Computed values

crystal & symmetry & case & theory & remark & largest shift of a host atom [Å] \\
\hline
GaSi₃Y₃ & Imm2 & V_Si⁰ defect (7-fold site), 35-atom cell & r2SCAN & - & 0.265 \\
AcK₂LaS₄ & P2/m & Cuᵢ⁰ defect, 32-atom cell & r2SCAN & - & 0.297 \\
Al3PO7 & R3m & neutral O vacancy (2-fold site), 33-atom cell & HSE06 & - & 0.266 \\
NiTaTe₂ & Pmna & Niᵢ⁰ defect, 32-atom cell & r2SCAN+rVV10 & - & 0.334 \\
Sc2C3N6 & C2/m & neutral O interstitial, 33-atom cell & r2SCAN & - & 0.358 \\
FNiO₂ & C222₁ & Oᵢ⁰ defect, 32-atom cell & r2SCAN & - & 0.612 \\
Al₂Mg₃Se₆ & R3 & Alᵢ⁰ defect, 33-atom cell & r2SCAN & - & 2.782 \\
Co₂FeNiSe₆ & R3 & Seᵢ⁰ defect, 30-atom cell & r2SCAN & - & 1.133 \\
Be2Hg2STe3 & Pmm2 & neutral S vacancy, 32-atom cell & r2SCAN & - & 0.853 \\
MoSn2 & I4/mcm & neutral H interstitial, 24-atom cell & r2SCAN & - & 0.331 \\
HfMo₂N₃ & P6₃22 & Oᵢ⁰ defect, 36-atom cell & r2SCAN & - & 0.671 \\
Ga₄In₄Se₇Te & Pm & Oᵢ⁰ defect, 32-atom cell & r2SCAN+D3(BJ) & - & 0.616 \\
Pt₃Se₅Te₃Zr & P3m1 & V_Se⁰ defect (site 1 of 5), 36-atom cell & r2SCAN+rVV10 & - & 0.202 \\
Ba₂Ge₄Rh₅ & Fmmm & Baᵢ⁰ defect, 33-atom cell & r2SCAN & - & 1.848 \\
Al₃As₄In₃N₂ & P3m1 & V_In⁰ defect (next to 3 N), 36-atom cell & r2SCAN & - & 0.528 \\
YIn3N4 & Pm-3m & neutral Y interstitial, 32-atom cell & PBEsol & - & 2.698 \\
AsMnRu₂ & Fm3̄m & Hᵢ⁰ defect, 32-atom cell & r2SCAN & - & 0.151 \\
MgNY₃ & Pm3̄m & Yᵢ⁰ defect, 40-atom cell & r2SCAN & - & 0.842 \\
Cd₂HgS₆Zn₃ & P3m1 & Liᵢ⁰ defect, 36-atom cell & r2SCAN & - & 0.443 \\
Bi₂Rh₂Y & Pmmn & Biᵢ⁰ defect, 30-atom cell & r2SCAN & - & 2.645 \\
Rb2TeO4 & I4/mmm & neutral H interstitial, 35-atom cell & r2SCAN & - & 0.189 \\
C₂NbTa & P6̄m2 & Nᵢ⁰ defect, 32-atom cell & r2SCAN & - & 0.172 \\
AgBa₄Ge & C2/c & Cᵢ⁰ defect, 24-atom cell & PBEsol & - & 0.649 \\
BaPtTe & P6₃/mmc & Oᵢ⁰ defect, 24-atom cell & r2SCAN & - & 0.274 \\
Ga3AlN3As & Pm & neutral As interstitial, 32-atom cell & r2SCAN & - & 3.184 \\
MgIn9Ga2 & P4/mmm & neutral Ar interstitial, 24-atom cell & PBEsol & - & 2.969 \\
La₅Pb₃S & P6₃/mcm & Hᵢ⁰ defect, 36-atom cell & r2SCAN & - & 0.222 \\
PtS₆SnTi & Cm & Ptᵢ⁰ defect, 27-atom cell & r2SCAN+rVV10 & - & 0.317 \\
Al₁₂RhRu & Amm2 & Nᵢ⁰ defect, 28-atom cell & PBEsol & - & 0.163 \\
RbCaCl₃ (rubidium calcium trichloride) & R3c & Rbᵢ⁰ defect, 30-atom cell & r2SCAN & - & 1.543 \\
FeLa₂O₆Sc & P1̄ & Liᵢ⁰ defect, 30-atom cell & r2SCAN & not the ground state & 0.324 \\
GeLa₂Rh₃ & R3̄m & Bᵢ⁰ defect, 24-atom cell & r2SCAN & - & 0.644 \\